First-principles data

formula	case	method	remark	C_Q(¹⁷O) [MHz]
amorphous Ga2O3	O atom (bonded to 3 Ga at 1.84 to 2.18 Å), defect-free, quenched sample 8	HSE06 on r²SCAN geometries	such values missed their lab check; a learned potential made the glass	5.66